Calculations on a Li–Li defect pair (Li$_{Ga}$–Li$_{Ga}$) in α-GaN with DFT-r2SCAN yield a complex binding energy for (Li$_{Ga}$-Li$_{Ga}$)′′′ formed from Li$_{Ga}$′′ + Li$_{Ga}$′ (energy cost of separating the pair) of -0.38 eV.